## gaseous SnH(NMe2)2, name: bis(dimethylamido)hydridotin
ωB97M-V//ωB97X-D3(BJ) results
remark: not checked against measurements
IP_ad: 6.32 eV
electron affinity at the fixed neutral geometry: 1.35 eV
adiabatic electron affinity (AEA): 2.07 eV
vertical photodetachment energy of the anion: 2.44 eV

## gaseous SnCl3(OH2), name: aquatrichlorotin
ωB97M-V//ωB97X-D3(BJ) results
remark: not checked against measurements
IP_ad: 7.35 eV

## gaseous WClBr2, name: dibromochlorotungsten
r²SCAN-D4//ωB97X-D3(BJ) results
remark: not checked against measurements; a ground state's spin is unsure
IP_ad: 7.87 eV

## gaseous AlHMe, name: hydrido(methyl)aluminium
r²SCAN-D4//ωB97X-D3(BJ) results
IP_ad: 6.74 eV

## gaseous PH2Et, name: ethylphosphine
ωB97M-V//ωB97X-D3(BJ) results
remark: not checked against measurements
IP_ad: 8.82 eV

## gaseous (CH3)2CHNHCH(CH2)CH3
ωB97M-V//ωB97X-D3(BJ) results
remark: not checked against measurements
AIE (cation rearranges): 4.25 eV

## gaseous CCl2I, name: dichloroiodomethyl radical
B2GP-PLYP-D3(BJ)//ωB97X-D3(BJ) results
IP_ad: 7.74 eV

## gaseous Co(acac)3, name: tris(acetylacetonato)cobalt
B2GP-PLYP-D3(BJ)//ωB97X-D3(BJ) results
remark: not checked against measurements; spin-contaminated
IP_ad: 7.62 eV

## gaseous CF4, name: carbon tetrafluoride
PBE0-D3(BJ)//ωB97X-D3(BJ) results
remark: not checked against measurements
first adiabatic ionization energy (cation fragmented but still loosely held together): 14.32 eV

## gaseous HfCp2Me2, name: bis(cyclopentadienyl)dimethylhafnium
ωB97M-V//ωB97X-D3(BJ) results
remark: not checked against measurements
IP_ad: 7.84 eV

## gaseous GeF2Cl2, name: dichlorodifluorogermane
PBE0-D3(BJ)//ωB97X-D3(BJ) results
remark: not checked against measurements
IP_ad: 11.89 eV
electron affinity at the fixed neutral geometry: 0.44 eV
adiabatic electron affinity (AEA): 1.92 eV
vertical photodetachment energy of the anion: 3.69 eV

## gaseous iPrCp, name: isopropylcyclopentadienyl radical
ωB97M-V//ωB97X-D3(BJ) results
remark: not checked against measurements
AIE (cation rearranges): 7.05 eV
electron affinity at the fixed neutral geometry: 1.49 eV
vertical photodetachment energy of the anion: 1.92 eV

## gaseous Co(CO)2(NO), name: dicarbonyl(nitrosyl)cobalt
ωB97M-V//ωB97X-D3(BJ) results
remark: not checked against measurements; unsure, as CCSD(T) disagrees; spin-contaminated
IP_ad: 7.26 eV
vertical photodetachment energy of the anion: 1.97 eV

## gaseous Zn(tBu)2, name: bis(tert-butyl)zinc
B2GP-PLYP-D3(BJ)//ωB97X-D3(BJ) results
remark: not checked against measurements
IP_ad: 7.25 eV

## gaseous MoCl2(NEtMe), name: dichloro(ethylmethylamido)molybdenum
ωB97M-V//ωB97X-D3(BJ) results
remark: not checked against measurements
AIE (cation rearranges): 7.69 eV

## gaseous CBr3I, name: tribromoiodomethane
CCSD(T)//ωB97X-D3(BJ) results
remark: not checked against measurements; the ion is at best metastable
AIE (cation rearranges): 9.54 eV

## gaseous RuO4, name: ruthenium tetroxide
ωB97M-V//ωB97X-D3(BJ) results
remark: not checked against measurements; the double hybrid and the other functionals disagree; spin-contaminated
IP_ad: 12.07 eV

## gaseous NiCl2(PH3), name: dichloro(phosphine)nickel
CCSD(T)//ωB97X-D3(BJ) results
remark: not checked against measurements; spin-contaminated
IP_ad: 9.06 eV

## gaseous ScHCl, name: chlorohydridoscandium
ωB97M-V//ωB97X-D3(BJ) results
remark: not checked against measurements
IP_ad: 6.95 eV

## gaseous Mn(CO), name: carbonylmanganese
r²SCAN-D4//ωB97X-D3(BJ) results
IP_ad: 6.41 eV

## gaseous AlH(nPr), name: hydrido(propyl)aluminium
CCSD(T)//ωB97X-D3(BJ) results
IP_ad: 6.26 eV

## gaseous ReO2Me, name: methyldioxorhenium
B2GP-PLYP-D3(BJ)//ωB97X-D3(BJ) results
remark: not checked against measurements
IP_ad: 8.76 eV
electron affinity at the fixed neutral geometry: 1.27 eV
adiabatic electron affinity (AEA): 1.97 eV
vertical photodetachment energy of the anion: 2.29 eV

## gaseous NiBr, name: nickel monobromide
ωB97M-V//ωB97X-D3(BJ) results
remark: not checked against measurements; a ground state's spin is unsure
IP_ad: 9.01 eV

## gaseous SiH2(OCH2CF3), name: dihydrido(2,2,2-trifluoroethoxo)silicon
ωB97M-V//ωB97X-D3(BJ) results
remark: not checked against measurements
AIE (cation rearranges): 6.38 eV

## gaseous GaMe2Et, name: ethyldimethylgallium
ωB97M-V//ωB97X-D3(BJ) results
remark: not checked against measurements
IP_ad: 8.09 eV

## gaseous ZnMeI, name: iodo(methyl)zinc
PBE0-D3(BJ)//ωB97X-D3(BJ) results
remark: not checked against measurements
IP_ad: 9.30 eV
adiabatic electron affinity (AEA): 0.42 eV

## gaseous C2H5F, name: fluoroethane
ωB97M-V//ωB97X-D3(BJ) results
IP_ad: 11.33 eV

## gaseous YCl(NHMe), name: chloro(methylamido)yttrium
ωB97M-V//ωB97X-D3(BJ) results
remark: not checked against measurements
IP_ad: 5.85 eV

## gaseous Rh(CO)3(NO), name: tricarbonyl(nitrosyl)rhodium
B2GP-PLYP-D3(BJ)//ωB97X-D3(BJ) results
remark: not checked against measurements
IP_ad: 8.67 eV
electron affinity at the fixed neutral geometry: 0.15 eV

## gaseous SiMe(SiMe3), name: methyl(trimethylsilyl)silicon
ωB97M-V//ωB97X-D3(BJ) results
remark: not checked against measurements
IP_ad: 6.97 eV

## gaseous CoOCl, name: chlorooxocobalt
ωB97M-V//ωB97X-D3(BJ) results
remark: not checked against measurements; the double hybrid and the other functionals disagree; a ground state's spin is unsure
IP_ad: 11.15 eV

## gaseous IrF3Cl, name: chlorotrifluoroiridium
B2GP-PLYP-D3(BJ)//ωB97X-D3(BJ) results
remark: not checked against measurements; a ground state's spin is unsure
IP_ad: 11.33 eV